r2SCAN+rVV10 gives the etch step *TaF3 + *F → TaF4(g) (the Ta is an adatom, and takes F from the terrace) on Ta(110) whose terrace holds 0.8 F atoms per nm² (periodic surface cell, 1.23 nm² in area) a tantalum-fluorine distance in the transition-state geometry, for the bond that forms of 2.54 angstrom, a Ta-F interatomic distance at the saddle point, shorter of two bonds the reaction breaks of 2.31 angstrom, a Ta-F distance at the transition state, a bond that the reaction breaks, longer of two of 4.02 angstrom and a lower bound for the TS imaginary mode (magnitude) of 140 cm^-1.